DFT results

Within RPBE at r2SCAN's lattice, Hf on Si's site next to Mg on Si's site in beta-Si3N4 (space group P63/m) (charge 0, C1 symmetry, local vibrational mode: the 3rd highest of 4, mostly of atoms other than the defect's Mg, in a phonon gap) (remark: its lab check passed, but had no case like this) is found to have a ν_harm of 781 cm-1.
An O atom (neighbours Ga at 1.84 Å (which has 4 O), Zn at 2.03 Å (4 O), Ga at 2.11 Å (6 O), Zn at 2.26 Å (5 O); 2.31 Å from the defect) at interstitial H (charge 0; as H on metal; nearest metals Zn at 1.8 Å, Ga at 2.5 Å, Ga at 2.6 Å, Ga at 2.8 Å and Zn at 2.9 Å) in non-crystalline InGaZnO4 was studied in LAK on r2SCAN geometries (remark: a learned potential made the glass; the structure isn't a minimum in HSE06; this form is never the stable one in HSE06), where its local s spin magnetization inside the PAW sphere equals 0.005 electrons and its np↑ − np↓ within the atomic PAW sphere equals 0.123 electrons.
Within spin-polarized r2SCAN+rVV10 on geometries relaxed without spin, a shorted LaNiO3(001)/KNbO3(001)/LaNiO3(001) MFM stack (tetragonal P4mm ferroelectric, NiO2 electrode termination) (17 cation planes thick, ending in KO, cubic perovskite LaNiO3 strained to fit the film, abrupt single-domain model) (remark: the same calculation in r2SCAN+rVV10 missed its lab check; sensitive to spin; carriers spilled into the film in r2SCAN+rVV10, so barriers and fields reflect a pinned band edge, not the interface; includes any change in the interface's bonding) is found to have a change in electron barrier height on polarisation reversal (pointing away from the electrode minus towards it) of 0.40 eV.
the elementary step Ta(NH2)Br3* → Ta(HBr)(NH)Br2* on the N termination of ε-TaN(10-11) was studied in optB88-vdW//rev-vdW-DF2 (remark: this method puts whole depositions too far uphill), where its ΔEr (each adsorbed species calculated separately) equals 1.28 eV.
An O atom (bonded to 3 In and 1 Ga; 3.35 Å from the defect) at interstitial H (charge +1; as a hydroxyl; nearest metals Ga at 2.4 Å, In at 2.7 Å, Ga at 3.0 Å, Ga at 3.0 Å and In at 3.1 Å) in amorphous In-Ga oxide (In:Ga = 1:1) was studied in LAK on r2SCAN geometries (remark: such values missed their lab check; a learned potential made the glass), where its ¹⁷O NMR quadrupolar coupling parameter C_Q equals -2.60 MHz.
Within ωB97M-V//r2SCAN+rVV10, the reaction O-H* + MoO2Cl2 → O-MoO2Cl* + HCl at a full inhibitor layer of trimethoxy(propyl)silane (bound by Si(nPr)(OMe)3 + H* → SiC5H13O2* + CH4O; 1.6 per nm²), less one molecule per cell, on OH-terminated amorphous Ta2O5 (4.7 OH nm⁻²) (1.27 nm² cell) (remark: not checked against measurements; one patch of a glass that a learned potential made; the slab has a lower form) is found to have a ΔE, separated reactants → separated products of -0.14 eV.
perovskite-type SrTiO3 with 1 Ti and 1 vacancy, both on the Sr sublattice, per 8 formula units (lowest arrangement found, stress-free, space group Pm, pseudocubic axes a ≤ b ≤ c) was studied in LDA (remark: not checked against measurements; functionals give different space groups; omits the quantum motion that keeps real SrTiO3 non-polar; includes local shifts around the defects), where its mean polar displacement Δ_Ti along a equals 0.000 Å, its mean Ti polar displacement along the b axis equals 0.073 Å and its mean Ti polar displacement ⟨uc⟩ equals 0.267 Å.
Within rev-vdW-DF2//r2SCAN+rVV10, the reaction Mo(MeCp)(CO)2(NO) → Mo(MeCp)(CO)(NO)* + CO* (Mo(MeCp)(CO)2(NO) = dicarbonyl(methylcyclopentadienyl)(nitrosyl)molybdenum) on bare cobalt(0001) (0.84 nm² cell) (remark: r2SCAN+rVV10 missed its lab check on barriers; a higher saddle may lie on the way) is found to have an energy barrier with respect to the adsorbed state of 0.35 eV and a saddle-point energy relative to the isolated reactants of -2.72 eV.
gaseous BHMe⁻ (singlet, anion of: hydrido(methyl)boron) was studied in ωB97X-D3(BJ), where its B partial atomic charge (Hirshfeld) equals -0.54 e, its net Hirshfeld charge on the single-atom hydrogen ligand of the central boron equals -0.16 e and its net Hirshfeld charge on the Me ligand equals -0.31 e.
a 4-atom rhodium cluster supported on bare β-Mo2N(001) (unreacted with the surface) was studied in RPBE (remark: the same calculation in r2SCAN+rVV10 missed its lab check), where its energy of the heaped or upright form less the flat-lying form equals 0.84 eV.
Within ωB97M-V//ωB97X-D3(BJ), the gas-phase dissociative ionization e⁻ + SiEtF → SiEt⁺ + F + 2 e⁻ (remark: not checked against measurements) is found to have a 0 K thermochemical threshold energy of 12.95 eV.
Within optB88-vdW//r2SCAN+rVV10, the reaction [C2H3O2]* + Zr(NMe2)4 → NMe2* + [C2H3O2]Zr(NMe2)3* (Zr(NMe2)4 = tetrakis(dimethylamido)zirconium) at a full inhibitor layer of acetic acid (bound by AcOH → C2H3O2* + ½ H2; 5.6 per nm²) on clean TiN (100) facet (1.78 nm² cell) (remark: not checked against measurements) is found to have an energy change of reaction from isolated reactants to adsorbed products of 0.29 eV.
P on O's site in ZrO2 (space group P42/nmc) was studied in r²SCAN, where its net atomic charge of P from Bader analysis, defect charge state +7 equals 3.78 e, its net atomic charge of P from Bader analysis, defect charge state +1 equals -0.19 e and its net atomic charge of P from Bader analysis, defect charge state -1 equals -1.35 e.
C on Mo's site in 2H-MoSe2 (space group P63/mmc) (with the pure elements as reservoirs) was studied in r2SCAN+rVV10 with HSE06 band edges (remark: not checked against measurements), where its midgap formation energy equals 7.27 eV and its ground-state defect charge for EF − EV = Eg/2 equals -1 e.
A full inhibitor layer of pivalic acid (bound by tBuCOOH + OH* → C5H9O2* + H2O) on OH-terminated amorphous Al2O3 (7.2 OH nm⁻²) (1.11 nm² cell, 3.6 molecules per nm²) was studied in r2SCAN+rVV10 (remark: this method missed its lab check on layers' densities and losses; one patch of a glass that a learned potential made; the slab has a lower form), where its average energy change of the reaction per molecule equals -0.58 eV and its reaction energy for reinstating the most weakly bound molecule in the layer equals -0.17 eV.
Within ωB97M-V without VV10//ωB97X-D3(BJ), gaseous InMe(OSiH3) (name: methyl(siloxo)indium) (remark: not checked against measurements) is found to have a mean electronic polarisability at zero frequency of 13.4 Å³.